Calculated properties

Formula	Space group	Case	Functional	Remark	Result
α-cristobalite SiO2(101) bearing 4.9 single silanols per nm² plus 2.5 added HCl per nm²	-	one impact of a neutral 25 eV Ar atom, incident along the normal, on a line that passes 1.64 Å from O 0.3 Å below the top and 1.97 Å from H at the top, slab at 0 K	r2SCAN molecular dynamics	the total energy wasn't well conserved; one trajectory, not a mean	kinetic energy of the remaining atoms at the end of the simulation (584 fs) 3.27 eV; change in potential energy ΔU at the end of the trajectory, t = 584 fs 3.56 eV; time-integrated power lost through damping to the surrounding solid at the end of the 584 fs trajectory 18.59 eV
bare, unpassivated (100) MgO	-	F atom (in F5W; bonded to W; one of 2 alike) of the adsorbed product of the step WF6 → WF5* + F*, areal coverage of 0.71 per square nanometer	r2SCAN+rVV10	the product may have lower forms	d(F–W) 1.87 Å; vertical distance above the highest heavy atom of the adsorbate-free surface 4.0 Å
hexagonal hafnium	#194	shear plane (0001), shear direction [2-1-10], remaining stresses zero	r2SCAN	-	normal strain ε_n across the shear plane at γ = 19.2% 1.3 %; normal strain ε_n across the shear plane at γ = 21% 1.3 %
hexagonal La2O3	P-3m1	N on O's site, net spin 0 μB at charge +7 and 1 μB at charge +6, in a metastable form at charge +6	HISS	it has rearranged away from the named sites; one charge is never the lowest (negative U); an unsure charge correction; the host also self-traps holes; such values missed their lab check	full width at half maximum of the emission band at 0 K for hole capture at charge +6 0.42 eV
a-In-Ga-O (cation ratio In:Ga = 1:2)	-	O atom (bonded to 2 In and 1 Ga; 2.48 Å from the defect) at interstitial H (charge +1; as a hydroxyl; nearest metals Ga at 2.3 Å, Ga at 2.4 Å, In at 2.5 Å, Ga at 3.0 Å and In at 3.0 Å)	HSE06 on r2SCAN geometries	such values missed their lab check; a learned potential made the glass	NQCC C_Q for ¹⁷O -3.94 MHz
amorphous In-Ga-Zn oxide (In:Ga:Zn = 1:1:2)	-	O atom (bonded to 2 In and 1 Zn; 3.42 Å from the defect) at an O vacancy (charge 0; the missing O was bonded to 2 In and 2 Zn; nearest metals Zn at 1.6 Å, In at 1.9 Å, In at 2.4 Å, Zn at 2.6 Å and Ga at 3.3 Å)	r2SCAN	not checked against measurements; a learned potential made the glass; with the core hole its sign may differ	initial-state O 1s core-level shift (CLS) from the mean O binding energy in the defect-free film -0.19 eV; change in the atom's initial-state O 1s binding energy on introducing the defect 0.07 eV
bare Si(100), with buckled dimers (p(2×2))	-	C atom (in C12H29N3Ta; bonded to 3 H and C; 4.4 Å above the adsorbate-free surface's top heavy atom; one of 5 alike) of reacted Ta(NtBu)(NEt2)3 (split into C12H29N3Ta (on Si) and C4H10N (on Si)), coverage 0.42 per nm²	r2SCAN on r2SCAN+rVV10 geometries	other products may be lower	atoms-in-molecules (AIM) charge on C in the ground state -0.03 e; QTAIM charge of C in the presence of the core hole, including the hole's charge -1.10 e; core-hole-induced increase in the adsorbate's Bader electron count (overestimates CT) 0.25; range of initial-state C 1s core-level shifts among like atoms (max − min) 0.18 eV
interstitial O2 molecule in a-GaZnO with Ga:Zn = 1:1	-	E_F at the conduction band minimum, O2 gas reservoir, average for sites adjoining voids	HISS	a learned potential made the glass; not checked against measurements, and a related check on crystals missed; without dispersion	defect formation energy E^f[X^q] for q = 0 0.89 eV; defect formation energy E^f[X^q] for q = -1 -0.50 eV; defect formation energy E^f[X^q] for q = -2 -1.84 eV
tetragonal SrTiO3	I4/mcm	Co on Ti's site, charge -1, spin 2, about C1 symmetry, nucleus: Ti with 6 O at 1.88 to 2.05 Å, 3.89 Å from the atom with the most spin	r2SCAN on HSE06 geometries	not checked against measurements; the ground state is unsure; some of the distortion may be the host's own	nuclear quadrupole coupling constant C_Q of ⁴⁷Ti 4.92 MHz
H:Si0.5Ge0.5(100)-2×1 with both atoms of every dimer singly H-terminated	-	band of the bend of GeH bonded to Ge and two Si (2 modes per cell) at the reacting site after the step Si-H* + HfCl4 → Si-HfCl3* + HCl, slab model with a cell area of 1.2 nm²	r2SCAN+rVV10	not checked against measurements; one random arrangement of the alloy; the product may have lower forms	infrared band strength per cell for out-of-plane polarisation 0.4 km/mol
reaction Mo(PhMe)2* → Mo(cyclo[C(CH2)CHCHCHCHCH])(PhMe)* + H* on Mo(110) precovered with 9.1 NH per nm²	-	periodic surface cell of 1.75 square nanometres	harmonic transition-state theory on RPBE//rev-vdW-DF2	the layer has a lower arrangement that the search missed; the barrier may be too high, as the path starts above the reactants' lowest state; the layer rearranges into a higher form than its reference, and a lower one may exist; may be too fast, as any rise to the separated fragments isn't counted; the reactant is unbound in this method, so this means little	log10 k_fwd (s⁻¹) at 200 °C 4.5; log10 k_fwd (s⁻¹) at 300 °C 6.0; log10 k_fwd (s⁻¹) at 400 °C 7.1
pristine Pt(111)	-	ordered monolayer of the amine C10H6F17N (R-NH2 → RNH2*, R = 1H,1H,2H,2H-perfluorodecyl), molecules packed at 2.5 per nm², 1 to a cell	optB88-vdW on rev-vdW-DF2 geometries	this kind of calculation missed its lab check; such changes were mostly too negative; noisy by about 0.05 eV	change in work function after coating (Δφ) -1.41 eV
wurtzite zinc oxide	-	vacancy on the Zn sublattice complexed with In substituting for Zn, spin-polarized, total moment 2 μB at charge state +1 and 1 μB at charge state 0	DD-r2SCAN	such values missed their lab check	full width at half maximum of the emission band at 0 K for electron capture at charge +1 0.45 eV
Zr-doped InGaZnO4 (R3m, 4% of Zn sites, 4.9×10²⁰ cm⁻³)	-	Ga/Zn layer-ordered crystal, periodic neutral dopants, pristine r2SCAN cell, no SOC	LAK on r2SCAN geometries	not checked against measurements	calculated host E_g without dopants 1.980 eV
aqueous-phase water attack that cleaves the Si-O bond of a low-k carbon-doped oxide model (the Si(CH3)(OH)2-OH cluster)	-	+3 explicit H2O, pure H2O, associative, not the lowest path found	DLPNO-CCSD(T)/CBS//B3LYP-D4 plus ωB97M-V/SMD solvation	this method missed its lab check	activation free energy at 25 °C (largest rise from the reactants or any earlier minimum) 125.9 kJ mol⁻¹
normal spinel magnesium aluminate	-	Li at an interstitial site	DD-RSH-CAM + a hydrogenic model with r2SCAN's band mass	a lower state may be missing; the host's gap may be too wide; this method missed its lab check	trap level E_t − E_v (0/+1) 9.15 eV; trap depth E_c − E_t (0/+1) 0.08 eV
the aqueous conversion of [Zr(C2O4)(OH)(H2O)4]⁺ (pentagonal bipyramidal, singlet, ligand bound by 2 carboxyl O) to [Zr(C2O4)(OH)(H2O)5]⁺ (dodecahedral, singlet, ligand bound by 2 carboxyl O)	-	balanced by liquid water; ligand, in any protonation state: oxalate	PBE0-D3(BJ)/SMD//B3LYP-D4 with no outer waters	not checked against measurements	standard Gibbs energy change (ΔG°, 25 °C) 20.1 kJ mol⁻¹
Al diffusion along the Σ7(321)[-111] STGB in fcc Cu	-	-	RPBE	the same calculation in r2SCAN missed its lab check	Al_Cu–V_Cu pair migration barrier along [-111] 0.67 eV; Al_Cu–V_Cu pair migration barrier along [1-45] 0.67 eV; activation energy for migration of the Al interstitial or interstitialcy along [-111] 0.81 eV; activation energy for migration of the Al interstitial or interstitialcy along [1-45] 0.81 eV
amorphous Ga-Zn oxide (Ga:Zn = 1:2)	-	O atom (neighbours Zn at 1.93 Å (which has 4 O), Zn at 1.97 Å (4 O), Zn at 2.02 Å (4 O), Ga at 2.07 Å (5 O)), defect-free, quenched sample 7, 1 eV broadening, energy scale calibrated to ZnO's measured peak	r2SCAN with a full core hole	such values missed their lab check; a learned potential made the glass	leading-edge position of the O K-edge XAS at σ_abs = 0.25 Mb 532.26 eV; center of mass of the O K-edge XAS spectrum between 528 and 548 eV 538.69 eV; O K-edge NEXAFS peak position (1st of 2) 534.3 eV; photon energy of O K-edge absorption peak 2 of 2 539.1 eV
a shorted capacitor of wurtzite AlN (0001) between Ru(0001) electrodes	-	8 cation planes thick, hcp Ru strained to fit the film, abrupt single-domain model, with 1/3 N added for each outermost cation at its top interface, polarized toward the top interface	LDA on r2SCAN+rVV10 geometries	not checked against measurements; sensitive to the k-mesh in the reference capacitor	ΔΦ_Bn (top interface, vs. stoichiometric interface) -0.19 eV
(2×2)-O/Ru(0001), 0.25 ML in hcp hollow sites	-	band of the bend of CH bonded to two C and Pt (mixed with the rock of CH3 bonded to Pt; the 5th highest in wavenumber of 5 such; 3 modes per cell) at the reacting site after the step Pt(MeCp)Me3 → C9H15Pt* + H* (Pt(MeCp)Me3 dissociates at a C-H bond of the ring's methyl), slab model with a cell area of 1.0 nm²	r2SCAN+rVV10	such values missed their lab check in r2SCAN+rVV10; the product may have lower forms	intensity-weighted mean harmonic frequency 810 1/cm; harmonic frequency of the deuterated isotopologue (D replacing H) 616 1/cm
a-In–Ga–Zn–O with cation ratio In:Ga:Zn = 1:4:1	-	O atom (bonded to 3 Ga; 3.74 Å from the defect) at an O vacancy holding two H (charge +2; as one H on metal and a hydroxyl; the missing O was bonded to 2 Ga and 1 Zn; nearest metals Ga at 1.9 Å, Ga at 2.2 Å, Zn at 2.6 Å, Ga at 3.0 Å and Ga at 3.6 Å)	LAK on r2SCAN geometries	such values missed their lab check; a learned potential made the glass	NQCC C_Q for ¹⁷O 4.84 MHz
C_Hf defect near the interface between amorphous HfO2 and the amorphous SiO2 beneath it	-	0.1 Å into the amorphous SiO2 from interface 2, at a site bonded to 7 O, Fermi level at the VBM of amorphous HfO2, against graphite and hcp Hf	HISS	one site in one model; includes a wider rearrangement of the stack; not converged with the cell's size; a hybrid's energy for a metal is a doubtful reference; not checked against measurements	E^f (q = 0) 8.33 eV; E^f (q = -1) 13.60 eV; E^f (q = -2) 16.92 eV; E^f (q = -3) 22.86 eV; E^f (q = -4) 27.71 eV
orthorhombic titanium monosilicide	#62	solute Ir atoms, rich limits from the elemental reference phases or the onset of spontaneous vacancy formation, neglecting secondary compound phases	RPBE on r2SCAN geometries	not checked against measurements	activation energy for interstitial diffusion at equilibrium under Ti-rich conditions, referenced to the most stable site 5.26 eV; activation energy for interstitial diffusion at equilibrium under Si-rich conditions, referenced to the most stable site 4.25 eV